When Rh5Mg2GeB2 (P4/mbm, no. 127) is calculated with r²SCAN, the lowest of the three principal unscreened plasma energies is 2.54 eV, the energy of the lowest-lying plasmon is 18.11 eV and the hyperbolic bandwidth is 0.00 eV.